## GaAs (space group F-43m), in hydrostatic tension
r2SCAN meta-GGA results
remark: on a coarse k-mesh that may miss the band edges
bandgap at the r2SCAN peak stress: 0.00 eV

## Ge (space group Fd$\bar{3}$m), cleavage through a sheet of interstitial H in the (111) plane, 1 H per 2 primitive in-plane unit cells (planar density 3.58 × 10¹⁴ cm⁻²), electrically neutral cell, fracture plane between layers initially 2.46 Å apart
r2SCAN meta-GGA results
remark: on a k-mesh that may miss the band edges
calculated band gap at a rigid opening of 0.25 Å: 0.00 eV
calculated band gap at a rigid opening of 0.45 Å: 0.00 eV
calculated band gap at a rigid opening of 0.65 Å: 0.00 eV
calculated band gap at a rigid opening of 0.9 Å: 0.00 eV
calculated band gap at a rigid opening of 1.4 Å: 0.00 eV
calculated band gap at a rigid opening of 2.2 Å: 0.00 eV

## the Σ59 (553)[1-10] symmetric tilt grain boundary in diamond-cubic C
DFT (PBEsol) results
remark: from thin grains and few k-points, so it can be tenths of an eV off
calculated band gap: 4.10 eV

## Si (space group Fd$\bar{3}$m), ordered alloy with Sn on 1 of 32 Si sites, neutral Si$_{31}$Sn supercell, space group I$\bar{4}$3m, (111)[11$\bar{2}$] shear, all other stress components relaxed
HSE06 on r2SCAN geometries results
remark: on a coarse k-mesh that may miss the band edges
E$_{LUMO}$ − E$_{HOMO}$ at the r²SCAN σ$_{max}$ (0 in case of carrier doping by the impurity): 0.00 eV

## TiBaO$_3$ (space group P4mm), tetragonal perovskite structure, in tension along [100], other stresses relaxed
r2SCAN meta-GGA results
remark: in r2SCAN the structure is unstable, or nearly so, even before it's strained; on a coarse k-mesh that may miss the band edges
bandgap at the r2SCAN peak stress: 1.69 eV

## InP (space group F$\bar{4}$3m), (110)[001] shear loading, all other σ$_{ij}$ = 0
HSE06 on r2SCAN geometries results
remark: on a coarse k-mesh that may miss the band edges
bandgap at the r2SCAN peak stress: 0.00 eV

## NbLiO$_3$ (space group R3c), cleavage on the (01-12) plane, LiNbO$_3$ prototype, cleavage through the 0.98 Å interlayer gap, complementary Li and O terminations
r2SCAN meta-GGA results
remark: may depend on the slab's thickness; on a k-mesh that may miss the band edges
calculated E$_g$ in the large-separation limit of rigid cleavage: 0.18 eV

## MgO (space group Fm$\bar{3}$m), (111)[1$\bar{1}$0] shear loading, all other σ$_{ij}$ = 0
HSE06 on r2SCAN geometries results
remark: past the first instability in r2SCAN; on a coarse k-mesh that may miss the band edges
bandgap at the r2SCAN peak stress: 5.12 eV

## free-standing monolayer InSe
r2SCAN+rVV10 + SOC results
calculated band gap: 2.05 eV

## (311) TB in β-Ga$_2$O$_3$
HSE06 hybrid DFT results
remark: from thin grains and few k-points, so it can be tenths of an eV off; a lower structure may exist
calculated band gap: 3.88 eV
highest occupied level relative to the bulk valence band maximum: 0.07 eV
lowest unoccupied level relative to the bulk conduction band minimum: -0.23 eV

## CdTe (space group F$\bar{4}$3m), cleavage on the (111) plane, split across an interplanar gap of 2.84 Å, exposing cadmium on one face and tellurium on the opposite face
r2SCAN meta-GGA results
remark: on a k-mesh that may miss the band edges
calculated band gap at a rigid opening of 1.05 Å: 0.09 eV
calculated band gap at a rigid opening of 1.4 Å: 0.00 eV
calculated band gap at a rigid opening of 1.9 Å: 0.00 eV
calculated band gap at a rigid opening of 2.6 Å: 0.00 eV
calculated band gap at a rigid opening of 3.6 Å: 0.00 eV

## free-standing monolayer MoSi2N4
dielectric-dependent range-separated hybrid r2SCAN results
calculated band gap: 2.85 eV

## AlN (space group P6$_3$mc), ordered alloy with Y on 1 of 2 Al sites, wurtzite phase, neutral P3m1 AlYN$_2$ cell with complete (0001) layers of Y, sheared on the (10$\bar{1}$0) plane in the [$\bar{1}$2$\bar{1}$0] direction, remaining stresses relaxed to zero
r2SCAN meta-GGA results
remark: on a coarse k-mesh that may miss the band edges
E$_{LUMO}$ − E$_{HOMO}$ at the r²SCAN σ$_{max}$ (0 in case of carrier doping by the impurity): 2.20 eV

## GaN (space group P6$_3$mc), WZ phase, relaxed [0001] tensile test, constant P = −2 GPa, σ and ε referenced to the hydrostatic state
HSE06 on r2SCAN geometries results
remark: on a coarse k-mesh that may miss the band edges
bandgap at the r2SCAN peak stress: 1.70 eV

## SiC (space group P6$_3$mc), 4H structure, compressive strain applied along [10$\bar{1}$0], other strain components free to relax
HSE06 on r2SCAN geometries results
remark: on a coarse k-mesh that may miss the band edges
bandgap at the r2SCAN peak stress: 0.00 eV

## Si$_3$N$_4$ (space group P6$_3$/m), β-Si$_3$N$_4$ prototype, compression ∥ [0001], all other σ$_{ij}$ = 0
HSE06 on r2SCAN geometries results
remark: past the first instability in r2SCAN; on a coarse k-mesh that may miss the band edges
bandgap at the r2SCAN peak stress: 0.00 eV

## CaF$_2$ (space group Fm$\bar{3}$m), cleavage on the (111) plane, fluorite structure, cleaved between atomic layers 1.57 Å apart, both surfaces F-terminated
r2SCAN meta-GGA results
remark: on a k-mesh that may miss the band edges
calculated band gap at a rigid opening of 1.05 Å: 7.47 eV
calculated band gap at a rigid opening of 1.4 Å: 7.31 eV
calculated band gap at a rigid opening of 1.9 Å: 7.18 eV
calculated band gap at a rigid opening of 2.6 Å: 7.16 eV
calculated band gap at a rigid opening of 3.6 Å: 7.25 eV

## the (101)[010] symmetric tilt grain boundary in rutile SnO2
DFT (PBEsol) results
remark: from thin grains and few k-points, so it can be tenths of an eV off
calculated band gap: 0.95 eV

## rutile TiO$_2$ STGB with boundary plane (302) and tilt axis [010]
DFT (PBEsol) results
remark: from thin grains and few k-points, so it can be tenths of an eV off; the two grains' band edges are offset, which narrows the gap; may depend on the cell's size; a lower structure may exist; the boundary is a wide layer
calculated band gap: 1.90 eV

## SiO2 (space group P3121), cleavage on the (0001) plane, α-quartz structure, cut between atomic planes 0.54 Å apart, with O outermost on both sides
r2SCAN meta-GGA results
remark: on a k-mesh that may miss the band edges
calculated band gap at a rigid opening of 1.05 Å: 3.32 eV
calculated band gap at a rigid opening of 1.4 Å: 2.55 eV
calculated band gap at a rigid opening of 1.9 Å: 2.02 eV
calculated band gap at a rigid opening of 2.6 Å: 1.82 eV
calculated band gap at a rigid opening of 3.6 Å: 1.77 eV

## (112)-oriented twin boundary within monoclinic HfO$_2$
HSE06 hybrid DFT results
remark: from thin grains and few k-points, so it can be tenths of an eV off; the two grains' band edges are offset, which narrows the gap; a lower structure may exist
calculated band gap: 5.83 eV
highest occupied level relative to the bulk valence band maximum: -0.03 eV
lowest unoccupied level relative to the bulk conduction band minimum: 0.15 eV

## GeTe (space group R3m), polar rhombohedral structure, in tension along [0001], other stresses relaxed
HSE06 on r2SCAN geometries results
remark: on a coarse k-mesh that may miss the band edges
bandgap at the r2SCAN peak stress: 0.80 eV

## Mo$_2$N (space group I4$_1$/amd), free-standing 0.55 nm diameter [110] nanowire, 12 atoms per unit cell, composition Mo$_8$N$_4$
RPBE on rescaled r2SCAN geometries results
remark: partly reconstructed from the ideal cut; functionals differ widely on its moments; its moments gain little, and may vanish with more k-points
calculated band gap: 0.11 eV
measured: undoped Mo2N (phase not stated): band gap 0 eV (a metal, no gap)

## CeO$_2$ (space group Fm$\bar{3}$m), fluorite phase, (111)[11$\bar{2}$] shear deformation with the remaining strain components free to relax
r2SCAN meta-GGA results
remark: on a k-mesh that may miss the band edges
calculated energy gap E$_g$ at a shearing strain of 0%: 2.16 eV
calculated energy gap E$_g$ at a shearing strain of 1.4%: 2.14 eV
calculated energy gap E$_g$ at a shearing strain of 3.5%: 2.11 eV
calculated energy gap E$_g$ at a shearing strain of 7%: 2.06 eV
calculated energy gap E$_g$ at a shearing strain of 10.5%: 2.02 eV
calculated energy gap E$_g$ at a shearing strain of 14%: 1.99 eV

## BN (space group P6$_3$/mmc), cleavage on the (0001) plane, layered hexagonal phase, interplanar spacing of 3.26 Å at the cut, mixed B/N termination on both faces
r2SCAN+rVV10 results
remark: on a k-mesh that may miss the band edges
calculated band gap at a rigid opening of 1.05 Å: 4.88 eV
calculated band gap at a rigid opening of 1.4 Å: 4.88 eV
calculated band gap at a rigid opening of 1.9 Å: 4.81 eV
calculated band gap at a rigid opening of 2.6 Å: 4.78 eV
calculated band gap at a rigid opening of 3.6 Å: 4.87 eV

## SrTiO3 (space group Pm-3m), cubic perovskite structure, in tension along [110], other stresses relaxed
r2SCAN meta-GGA results
remark: in r2SCAN the structure is unstable, or nearly so, even before it's strained; run without spin, though a magnetic state lies lower at the highest stress; on a k-mesh that may miss the band edges
calculated band gap at 27.5% tensile strain: 0.46 eV
calculated band gap at 30% tensile strain: 0.27 eV
calculated band gap at 32.5% tensile strain: 0.09 eV
calculated band gap at 35% tensile strain: 0.00 eV
calculated band gap at 37.5% tensile strain: 0.03 eV
calculated band gap at 40% tensile strain: 0.00 eV

## free-standing monolayer 2H-WS2
dielectric-dependent range-separated hybrid r2SCAN results
calculated band gap: 2.93 eV